Q: What does r2SCAN meta-GGA give for the 193Ir Mössbauer spectrum of orthorhombic Ni2IrZn [Pmm2, orthorhombic]?
A: The Ir quadrupole splitting is -0.15 mm/s, the main component Vzz of the EFG tensor at Ir is -0.98 ×10²¹ V/m² and the electric field gradient asymmetry η at the iridium nucleus is 0.18.

Q: What does r2SCAN meta-GGA give for the 193Ir Mössbauer spectrum of orthorhombic Sr3Ir2In2 [Pbcm, orthorhombic]?
A: The Ir quadrupole splitting is 3.61 mm/s, the main component Vzz of the EFG tensor at Ir is 20.4 ×10²¹ V/m² and the electric field gradient asymmetry η at the iridium nucleus is 0.97.

Q: What does r²SCAN+rVV10 give for the 193Ir Mössbauer spectrum of rhombohedral SrCaIrSi [R3m, rhombohedral]?
A: The Ir quadrupole splitting is 2.83 mm/s, the main component Vzz of the EFG tensor at Ir is 18.4 ×10²¹ V/m² and the electric field gradient asymmetry η at the iridium nucleus is 0.00.

Q: What does r²SCAN+rVV10 give for the 197Au Mössbauer spectrum of trigonal RbAcAu2Sb2 [P-3m1, trigonal]?
A: The Au quadrupole splitting is 4.25 mm/s, the main component Vzz of the EFG tensor at Au is 40.0 ×10²¹ V/m² and the electric field gradient asymmetry η at the gold nucleus is 0.00.